Simulation summary

According to DFT-r2SCAN, Mg6IrCu5 [Cmmm] has a Bader volume averaged over Mg sites of 5.6 Å3, a Bader volume averaged over Ir sites of 32.0 Å3 and a Bader volume averaged over Cu sites of 23.1 Å3.

According to DFT-r2SCAN, Cs$_4$OsO$_6$ [R$\bar{3}$c] has a Bader volume averaged over Cs sites of 35.6 Å3, a Bader volume averaged over Os sites of 8.8 Å3 and a Bader volume averaged over O sites of 15.7 Å3.

At the DFT-r2SCAN level, La$_2$Zn$_3$Sn [Fmmm] shows a Bader volume averaged over La sites of 24.4 Å3, a Bader volume averaged over Zn sites of 22.2 Å3 and a Bader volume averaged over Sn sites of 32.7 Å3.

At the DFT-r2SCAN level, K$_3$Na$_3$Nb$_8$O$_{15}$(PO$_4$)$_5$ [R32] shows a Bader volume averaged over K sites of 18.7 Å3, a Bader volume averaged over Na sites of 9.2 Å3, a Bader volume averaged over Nb sites of 9.2 Å3, a Bader volume averaged over P sites of 2.8 Å3 and a Bader volume averaged over O sites of 15.4 Å3.

At the r2SCAN+rVV10 level, Ba$_6$AgP$_2$ [P$\bar{3}$1m] shows a Bader volume averaged over Ba sites of 42.8 Å3, a Bader volume averaged over Ag sites of 67.3 Å3 and a Bader volume averaged over P sites of 45.0 Å3.

At the DFT-r2SCAN level, Mn$_2$TiSi [P4/mmm] shows a Bader volume averaged over Mn sites of 12.7 Å3, a Bader volume averaged over Ti sites of 9.4 Å3 and a Bader volume averaged over Si sites of 15.7 Å3.

According to DFT-r2SCAN, BiScO$_3$ (bismuth scandate) [R3c] has a Bader volume averaged over Bi sites of 18.9 Å3, a Bader volume averaged over Sc sites of 8.4 Å3 and a Bader volume averaged over O sites of 13.9 Å3.

According to r2SCAN+U, Li2AgPuCl8 [P-1] has a Bader volume averaged over Li sites of 3.9 Å3, a Bader volume averaged over Ag sites of 17.5 Å3, a Bader volume averaged over Pu sites of 17.9 Å3 and a Bader volume averaged over Cl sites of 32.4 Å3.

According to DFT-r2SCAN, La$_5$Sn$_2$Si$_2$ [Cmce] has a Bader volume averaged over La sites of 25.7 Å3, a Bader volume averaged over Sn sites of 42.9 Å3 and a Bader volume averaged over Si sites of 32.4 Å3.

At the DFT-r2SCAN level, Hf4AlBi2 [I4/mcm] shows a Bader volume averaged over Hf sites of 18.4 Å3, a Bader volume averaged over Al sites of 18.8 Å3 and a Bader volume averaged over Bi sites of 34.9 Å3.

According to DFT-r2SCAN, MgPdP [P$\bar{6}$2m] has a Bader volume averaged over Mg sites of 5.7 Å3, a Bader volume averaged over Pd sites of 19.0 Å3 and a Bader volume averaged over P sites of 22.0 Å3.

According to DFT-r2SCAN, orthorhombic cesium sulfate has a Bader volume averaged over Cs sites of 34.5 Å3, a Bader volume averaged over S sites of 3.5 Å3 and a Bader volume averaged over O sites of 17.3 Å3.

At the DFT-r2SCAN level, La$_2$Ni$_4$IrSb$_3$ [P$\bar{4}$m2] shows a Bader volume averaged over La sites of 21.3 Å3, a Bader volume averaged over Ni sites of 14.5 Å3, a Bader volume averaged over Ir sites of 22.5 Å3 and a Bader volume averaged over Sb sites of 23.3 Å3.

According to DFT-r2SCAN, marcasite-type osmium diantimonide has a Bader volume averaged over Os sites of 20.4 Å3 and a Bader volume averaged over Sb sites of 22.3 Å3.

At the r2SCAN+rVV10 level, Tl$_2$Hg$_2$PdBr$_8$ [C2/m] shows a Bader volume averaged over Tl sites of 30.4 Å3, a Bader volume averaged over Hg sites of 23.8 Å3, a Bader volume averaged over Pd sites of 18.8 Å3 and a Bader volume averaged over Br sites of 32.7 Å3.

At the DFT-r2SCAN level, Sc$_4$AuGeC [Cmcm] shows a Bader volume averaged over Sc sites of 11.6 Å3, a Bader volume averaged over Au sites of 36.8 Å3, a Bader volume averaged over Ge sites of 35.2 Å3 and a Bader volume averaged over C sites of 16.0 Å3.

According to DFT-r2SCAN, TaNb$_6$In [Pm$\bar{3}$] has a Bader volume averaged over Ta sites of 20.2 Å3, a Bader volume averaged over Nb sites of 17.7 Å3 and a Bader volume averaged over In sites of 21.5 Å3.

At the r2SCAN+U+rVV10 level, Co2RhCl8 [C2/m] shows a Bader volume averaged over Co sites of 10.4 Å3, a Bader volume averaged over Rh sites of 12.6 Å3 and a Bader volume averaged over Cl sites of 25.6 Å3.

At the DFT-r2SCAN level, ScNiPdSn [F$\bar{4}$3m] shows a Bader volume averaged over Sc sites of 10.4 Å3, a Bader volume averaged over Ni sites of 15.7 Å3, a Bader volume averaged over Pd sites of 19.6 Å3 and a Bader volume averaged over Sn sites of 19.6 Å3.

At the r2SCAN+rVV10 level, Tl$_3$PaSb$_3$S$_8$ [R$\bar{3}$m] shows a Bader volume averaged over Tl sites of 30.5 Å3, a Bader volume averaged over Pa sites of 20.1 Å3, a Bader volume averaged over Sb sites of 20.3 Å3 and a Bader volume averaged over S sites of 28.7 Å3.

At the DFT-r2SCAN level, Mn$_5$Co$_6$Sb [Immm] shows a Bader volume averaged over Mn sites of 10.7 Å3, a Bader volume averaged over Co sites of 12.5 Å3 and a Bader volume averaged over Sb sites of 16.7 Å3.

According to r2SCAN+U, Ca$_2$FeO$_3$Cl [P4/nmm] has a Bader volume averaged over Ca sites of 12.3 Å3, a Bader volume averaged over Fe sites of 7.6 Å3, a Bader volume averaged over O sites of 13.8 Å3 and a Bader volume averaged over Cl sites of 27.3 Å3.

At the r2SCAN+rVV10 level, Tl$_2$MnGaSe$_4$ [I$\bar{4}$] shows a Bader volume averaged over Tl sites of 29.6 Å3, a Bader volume averaged over Mn sites of 14.1 Å3, a Bader volume averaged over Ga sites of 14.3 Å3 and a Bader volume averaged over Se sites of 31.3 Å3.

At the DFT-r2SCAN level, MgVB4 [P6/mmm] shows a Bader volume averaged over Mg sites of 4.9 Å3, a Bader volume averaged over V sites of 8.3 Å3 and a Bader volume averaged over B sites of 9.8 Å3.